DFT results

Crystal, Symmetry, Theory, Remark, Energy per atom referenced to the P-31m structure [meV/atom]
HfCl3, P63/mcm, LDA, doubtful: it includes the strain energy of another functional's geometry, -26.48